Simulation summary

formula	case	method	remark	result
Ru(0001) with 1.0 F per nm² on its terrace	etch step *RuO3 + *F → RuO3F(g) (the Ru is an adatom, and takes F from the terrace), 1.01 nm² cell	RPBE//r²SCAN+rVV10	not checked against measurements; a structure isn't fully relaxed; its electronic state is in doubt; other bonds change too	reaction energy to the adsorbed products, before desorption 0.37 eV
SiO* → O* + Si* on Mo(110)	-	optB88-vdW//rev-vdW-DF2	not checked against measurements	surface reaction energy ΔE, each adsorbate in its own cell -0.94 eV